Simulation summary

Formula  Symmetry  System  Theory  Remark  Result
cubic Ir  Fm-3m, #225  substitutional Pt on the Ir site at the (111) intrinsic stacking fault  r2SCAN  this method missed its lab check  Δγ per 1% of sites (dilute random solution estimate) 0.1 mJ/m²
La,Sc-codoped polar orthorhombic (Pca2_1) HfO2 with La on 6.25% and Sc on 6.25% of the cation sites and compensating vacancies on 3.12% of the O sites  -  no applied stress, one quasirandom Hf28La2Sc2O62 supercell, single-domain homogeneous reversal by way of the T phase (P4_2/nmc)  r2SCAN  not checked against measurements; the tetragonal structure is no minimum here, so the path may pass by others  energy barrier for polarization reversal 74.5 meV per formula unit; energy difference between the reversed and initial states at fixed dopant positions 42.3 meV per formula unit; ½ΔP on switching, c-axis component 43.4 μC/cm²
one Hf atom on free-standing monolayer 1H-WS2 with two neighbouring empty S columns  -  -  RPBE on r2SCAN+rVV10 geometries  the same calculation in r2SCAN+rVV10 missed its lab check  maximum binding energy over all sites, relative to the free atom (positive = bound) 5.44 eV; saddle-point energy for permeation relative to the free atom -1.87 eV; energy at the most stable site relative to an adatom on the pristine sheet -4.11 eV; energy at the through-sheet saddle point with respect to an adatom on the defect-free sheet -0.54 eV
the gas-phase dissociative ionization e⁻ + FeCpEt(CO) → FeCp(CO) + C2H5⁺ + 2 e⁻  -  -  PBE0-D3(BJ)//ωB97X-D3(BJ)  not checked against measurements; a ground state's spin is unsure  0 K thermochemical threshold energy 9.61 eV
aqueous conversion of [InI(H2O)5]²⁺ (octahedral, singlet) to [InI(H2O)6]²⁺ (pentagonal bipyramidal, singlet)  -  equation balanced using liquid H2O  r2SCAN-D4/SMD//B3LYP-D4 with no outer waters  not checked against measurements  standard-state Gibbs free energy change (25 °C) 14.6 kJ mol⁻¹
H-covered Si(001)-2×1  -  reaction SiCl4(g) + H* → SiCl3* + HCl(g) (exchange with a surface group; the two bonds swap partners) at a surface Ge atom next to Ge, 2.36 nm² cell  r2SCAN+rVV10  -  ΔE_ZPE of adsorption, prior to reaction 0.01 eV; zero-point correction to ΔE_rxn, from the separated reactants to the separated products -0.04 eV
TiN  Fm-3m  Si on N's site  optB86b-vdW on r2SCAN geometries  not checked against measurements  solution energy of Si relative to bulk Si and N2 6.78 eV
reaction RhCp(CO)2* → Rh(cyclo[CCHCHCHCH])(CO)2* + H* on Rh(111) precovered with 1.3 (Cp) per nm²  -  simulation cell of 1.57 nm² in the surface plane  rev-vdW-DF2  this method missed its lab check on clean surfaces' barriers; the barrier may be too high, as the path starts above the reactants' lowest state; the clean surface's value is doubtful  transition-state energy relative to that on the clean surface, both referenced to the gas phase 0.04 eV
a-In-Zn-O (cation ratio In:Zn = 1:3)  -  In atom (bonded to 5 O at 2.08 to 2.19 Å), pristine, quenched model 1  r2SCAN  such values missed their lab check, which had only other elements; a learned potential made the glass  ¹¹⁵In NQCC (C_Q) 228 MHz; ηQ 0.43
bare NiSi(010), in the setting Pnma, whose b is the shortest axis  -  Cl atom (bonded to Ta, and to Ni of the surface; Cl-Ta 2.39 Å, Cl-surface Ni 2.26 Å) of intact adsorbed TaCl5, coverage 0.89 per nm²  RPBE ΔSCF on r2SCAN+rVV10 geometries  its lab check passed, but had no case like this; the thin slab distorts; the surface is metastable, as it has a lower form; at best metastable, as a reacted form is lower  Cl 2p3/2 core-electron binding energy (CEBE) from EF on a scale anchored to one measured line 199.14 eV
bulk ZnF2  P42/mnm  etch reaction ZnF2(s) + 2 HBr(g) → ZnBr2(g) + 2 HF(g)  r2SCAN+rVV10  -  overall reaction energy, normalised to the number of atoms removed 1.20 eV
reaction CHCHCCHC* + O* → CCHCCHC* + OH* on the Ni(111) surface  -  -  harmonic transition-state theory on rev-vdW-DF2  this method missed its lab check on barriers  log10 of the forward rate constant in s⁻¹ at 200 °C, per site at unit coverages -1.7; log10 of the forward rate constant in s⁻¹ at 300 °C, per site at unit coverages 0.9; log10 of the forward rate constant in s⁻¹ at 400 °C, per site at unit coverages 2.8; log10 of the site-normalized backward rate constant in s⁻¹ at unit coverages, 300 °C 3.7